Calculated properties

Compound & Space group & Theory & Longitudinal sound velocity [km s⁻¹] & Transverse sound velocity [km s⁻¹] & Debye temperature θ$_{D}$ [K] & observed \\
\hline
PtHg$_{2}$ & P4/mmm, No. 123 & BEEF-vdW & 2.66 & 1.25 & 141 & Debye temperature = 167 K (tetragonal, from two-phase Hg63Pt37 sample, Mössbauer recoil-free fraction) \\
CaF$_{2}$ & Fm$\bar{3}$m, No. 225 & vdW-DF-cx & 6.55 & 3.58 & 496 & longitudinal speed of sound = 6.674 km/s (fluorite, 295.5 K, Hill average of single-crystal constants, pulse ultrasonic), transverse speed of sound = 3.62 km/s (fluorite), Debye temperature = 474 K (from Debye-type fit to thermal expansion) \\